First-principles data

With PBE, we obtain for neutral antisite As on the P sublattice (site 1 of 2) in In3NPAs (space group P3m1, no. 156) (simulation box of 36 atoms) a mean outward relaxation of the nearest neighbours around the defect of 0.069 Å and a max. displacement of host atoms of 0.084 Å.
Calculations on a neutral P-on-Br antisite in Zn2PBr (space group R3m) (28-atom cell) with PBEsol yield a mean outward relaxation of the nearest neighbours around the defect of -0.426 Å and a max. displacement of host atoms of 0.630 Å.
With PBEsol, we obtain for the neutral Si vacancy in chalcopyrite ZnSiAs2 (-1% biaxial epitaxial strain on (001) (ordered-phase indexing), 32-atom simulation cell) a mean outward relaxation of the nearest neighbours around the defect of -0.304 Å and a max. displacement of host atoms of 0.307 Å.
With r²SCAN, we obtain for the neutral Cu vacancy (site 1 of 3) in SrHfCu10 (space group P6/mmm, no. 191) (simulation box of 36 atoms) a mean outward relaxation of the nearest neighbours around the defect of -0.111 Å and a max. displacement of host atoms of 0.127 Å.
With PBE, we obtain for a neutral Al vacancy in MgAl2O4 spinel (space group Fd-3m) (28-atom cell) a mean outward relaxation of the nearest neighbours around the defect of 0.208 Å and a max. displacement of host atoms of 0.232 Å.
With r²SCAN, we obtain for the neutral As vacancy (site 1 of 4) in ordered GaP0.2As0.8 (space group Cm, no. 8) (simulation box of 30 atoms) a mean outward relaxation of the nearest neighbours around the defect of -0.206 Å and a max. displacement of host atoms of 0.723 Å.
With PBEsol, we obtain for the neutral Ti vacancy (site 1 of 3) in ordered TiSi0.875Ge0.125 (space group C2/m, no. 12) (simulation box of 32 atoms) a mean outward relaxation of the nearest neighbours around the defect of -0.054 Å and a max. displacement of host atoms of 0.170 Å.
Calculations on the neutral H vacancy (next to 1 F) in H4PF (space group P6_3mc, no. 186) (simulation box of 36 atoms) with PBEsol yield a mean outward relaxation of the nearest neighbours around the defect of 1.905 Å and a max. displacement of host atoms of 1.944 Å.
Calculations on the neutral Mo vacancy in 2H-MoTe2 (simulation box of 24 atoms) with rVV10 yield a mean outward relaxation of the nearest neighbours around the defect of -0.053 Å and a max. displacement of host atoms of 0.075 Å.
Calculations on neutral antisite S on the Te sublattice in NbWS2Te2 (space group P-6m2, no. 187) (simulation box of 24 atoms) with PBE+D3(BJ) yield a mean outward relaxation of the nearest neighbours around the defect of -0.066 Å and a max. displacement of host atoms of 0.072 Å.
Calculations on the neutral P vacancy (next to 4 Ga) in InGa2P2Sb (space group P3m1, no. 156) (simulation box of 24 atoms) with PBEsol yield a mean outward relaxation of the nearest neighbours around the defect of -0.266 Å and a max. displacement of host atoms of 0.598 Å.
Calculations on the neutral Si vacancy (site 2 of 3) in Sn2GeSi3N8 (space group Pm, no. 6) (simulation box of 28 atoms) with r²SCAN yield a mean outward relaxation of the nearest neighbours around the defect of 0.255 Å and a max. displacement of host atoms of 0.428 Å.